DFT results

| Formula | Symmetry | Case | Functional | Remark | Heat of solution from its element [eV] |
|---|---|---|---|---|---|
| L12 Ni3Pt | - | single zinc impurity atom | r2SCAN meta-GGA | it replaces Ni; with a chemical potential of -0.05 eV for the replaced atom | -0.67 |
| La2Ni2In | Pbam | dilute Cu solute | r2SCAN meta-GGA | it replaces Ni; with a chemical potential of -0.35 eV for the replaced atom | -0.24 |